First-principles data

reaction Ru(PhEt)(chd)* + O* → Ru(PhEt)* + cyclo[CH(O)CH2CH2CHCHCH]* on Ru(10-11), PhEt: ethylbenzene, chd: 1,3-cyclohexadiene
functional: RPBE//rev-vdW-DF2
remark: an adsorbed state has a lower form, perhaps behind a barrier; a lower path, on which other bonds change too, may exist; the path's real top is probably higher; only an estimate, as no saddle converged
activation energy relative to the separately adsorbed reactants: 5.04 eV

step IrCl3* + Si* → IrCl2* + SiCl* on Ir(111) with a preadsorbed Si coverage of 7.8 nm⁻², 1.03 nm² cell
functional: r2SCAN+rVV10//rev-vdW-DF2
remark: the same calculation in rev-vdW-DF2 missed its lab check on clean surfaces' barriers; the surface itself rearranges; a pose with a barely broken bond is lower; an adsorbed state may be short-lived; it may split as it lands; only an estimate, as no saddle converged; the top lies below the separated reactants or products
activation energy relative to the separately adsorbed reactants: -0.04 eV

the reaction CHCCHCHCHCCH* + O* → CHCCHCHCHCC* + OH* on Rh(100)
functional: r2SCAN+rVV10//rev-vdW-DF2
remark: the same calculation in rev-vdW-DF2 missed its lab check
activation energy relative to the separately adsorbed reactants: 1.45 eV

reaction Ru(EtCp)2* + H* → Ru(EtCp)* + EtCpH* on Al-terminated RuAl(100) precovered with 13.6 H per nm², 1.61 nm² cell, EtCpH: 1-ethylcyclopentadiene
functional: r2SCAN+rVV10//rev-vdW-DF2
remark: the same calculation in rev-vdW-DF2 missed its lab check on clean surfaces' barriers; only an estimate, as no saddle converged
activation energy relative to the separately adsorbed reactants: 1.65 eV